Compound	Space group	Case	Method	Remark	⁹¹Zr anisotropic hyperfine coupling constant b (A∥ = a + 2b) [MHz]
monoclinic zirconia	-	pair made of fluorine replacing oxygen and scandium replacing zirconium, charge +1, spin 1/2, on the O site with 3 Zr at a mean 2.09 Å, about C1 symmetry, nucleus: Zr with 7 O at 2.04 to 2.26 Å, 2.26 Å from the atom with the most spin	DD-PBE0 on HSE06 geometries	the isotropic part lacks core polarization	0.47
ordered Hf0.5Zr0.5O2	Pc	pair made of gallium replacing hafnium and an oxygen vacancy defect, polar orthorhombic phase, Hf and Zr in alternate (001) planes, charge +2, spin 1/2, on the O site with 2 Hf and 1 Zr at a mean 2.11 Å, about C1 symmetry, nucleus: Zr with 7 O at 2.02 to 2.32 Å, 2.32 Å from the atom with the most spin	DD-PBE0 on HSE06 geometries	the isotropic part lacks core polarization	0.42